Calculated properties

formula  space group  method  static dielectric constant ε0
CsAsTeO6  P312  r2SCAN meta-GGA  7.3
Ca7Mg5Te4O24  #146  r2SCAN meta-GGA  15.0
AgGaI4  #82  r2SCAN+rVV10  5.9
Pb3I2Cl4  R-3m  r2SCAN+rVV10  19.8
copper scandium oxide  #13  r2SCAN meta-GGA  13.6
NaAlSe2  #122  r2SCAN meta-GGA  7.5
NaLi2Sb  #225  r2SCAN meta-GGA  15.3
lithium aluminum tetrafluoride  #14  r2SCAN+rVV10  6.0